compound	symmetry	system	theory	remark	result
Ti$_{2}$Ni$_{3}$Cu$_{3}$	R32, #155	(10-10) surface, t$_{film}$ = 9.8 Å	SOGGA	-	density of states within about 0.2 eV of the Fermi level 0.687 states/eV per atom
Mg$_{2}$Ga	P31c, #159	Cd substituting for Ga (Cd$_\text{Ga}$) (site 1 of 2), sublattice concentration 1/18	r2SCAN	-	substitution energy 0.47 eV
In2Ga2SSe3	Pm	-	PET-OMat-S+D3(BJ) (machine-learned potential)	-	volume 26.0 Å³ per atom
hexagonal pentaniobium trisilicide	-	In substituting for Si (In$_\text{Si}$), sublattice concentration 1/12	r²SCAN+SOC	doubtful: the average over energy may be far from the value at the Fermi level itself, and can even change the other way	density of states within about 0.4 eV of the Fermi level 0.548 states/eV per atom
Mg$_{14}$MnGa	P-6m2, #187	neutral N interstitial defect (N$_\text{i}$), calculated in a cell of 48 atoms	TASK	doubtful	net spin moment of the cell 13.05 μB
AgCu$_{6}$In	P-6m2, #187	neutral C interstitial defect (C$_\text{i}$), 24-atom supercell, elemental reference states	r²SCAN+rVV10	-	defect formation energy 3.14 eV
W$_{2}$Mo$_{3}$S$_{2}$Se$_{8}$	Cm, #8	freestanding sheet, 1 ML	HSE06+D3(BJ)	-	theoretical band gap 1.97 eV
IrPd	Fddd, #70	-	LDA	-	density of states within about 0.4 eV of the Fermi level 1.186 states/eV per atom
RhPd5Au3	Imm2	-	MACE-MPA-0 (machine-learned potential)	-	transverse speed of sound in a polycrystal 1.847 km/s; elastic Debye temperature 244.7 K
Sn$_{6}$SiGe$_{7}$	R3m, #160	-	SevenNet-l3i5+D3(BJ) (machine-learned potential)	-	bulk modulus 56 GPa
Ti5Pd	Cmmm	Ta substituting for Ti (site 2 of 3), 1 in 20	r2SCAN	-	density of states within about 0.4 eV of the Fermi level 1.317 states/eV per atom
LaRuIrGa2	I-4m2	-	r2SCAN	-	density of states within about 0.2 eV of the Fermi level 0.386 states/eV per atom
RbKAuP	Ama2, #40	S substituting for P (S$_\text{P}$), sublattice concentration 1/8	HSE06	-	theoretical widest gap near the Fermi level 1.412 eV; theoretical gap between filled and empty levels 0.000 eV
HfPd3Al2	P-3m1	In substituting for Pd (next to 7 Al, 1 Hf and 6 Pd), 1 in 18	HSE06	doubtful: it includes the strain energy of another functional's geometry	substitution energy 2.33 eV
TiSi7C8	Cm	-	DD-RSH-CAM	-	theoretical widest gap near the Fermi level 2.709 eV; theoretical gap between filled and empty levels 2.709 eV
TaNbNi$_{2}$Pt$_{2}$	Pmm2, #25	-	PBEsol	-	volume 14.2 Å³ per atom
In$_{3}$GaTeSe$_{3}$	Pm, #6	freestanding sheet, thickness of 2 layers	LDA	doubtful	ionization potential 5.41 eV
Zr4CuC2N	R-3m	(11-20) surface, 6.6 Å film	SOGGA	-	density of states within about 0.2 eV of the Fermi level 0.529 states/eV per atom
C49 zirconium disilicide	-	(100) surface, t$_{film}$ = 7.3 Å	PBEsol	-	mean distance to the nearest neighbour 2.504 Å; distance between the film's outermost nuclei 5.976 Å; shortest distance between two atoms 2.337 Å
Zr$_{3}$Co$_{2}$Ga$_{4}$	P-6, #174	Mn substituting for Co (Mn$_\text{Co}$) (next to 3 Ga and 6 Zr), sublattice concentration 1/6	mBEEF	doubtful: it includes the strain energy of another functional's geometry	substitution energy 1.18 eV
Pd$_{8}$Si$_{2}$S	C2/m, #12	(110) surface, t$_{film}$ = 11.5 Å	HSE06	-	theoretical band gap 0.00 eV
MgBe$_{2}$S$_{3}$	Cc, #9	(010) surface, t$_{film}$ = 10.9 Å	PBEsol	-	ionization potential 6.13 eV
Hf$_{2}$Te	C2/m, #12	-	SOGGA	doubtful: it includes the strain energy of another functional's geometry	energy of formation -0.54 eV per atom
In$_{2}$GaAl$_{2}$As$_{5}$	C2, #5	(100) surface, t$_{film}$ = 18.5 Å	LDA	doubtful: it includes the strain energy of another functional's geometry	surface energy 1.06 J/m²